Computed values

Calculations on SnPtTe (P2$_1$3) with r2SCAN meta-GGA yield a total magnetic moment per atom of 0.00 μB per atom.
With r2SCAN meta-GGA, we obtain for B2 PdAl (Pm-3m) a total magnetic moment per atom of 0.00 μB per atom.